First-principles data

InGaS<sub>2</sub>, two-dimensional structure, lattice parameters set to InGaSe<sub>2</sub> values by PBE (remark: without LO-TO splitting) → top zone-centre optical mode 286 cm^-1
Fe4P [Pm-3m] by MACE-MPA-0 (machine-learned potential) (remark: without LO-TO splitting) → top zone-centre optical mode 640 cm^-1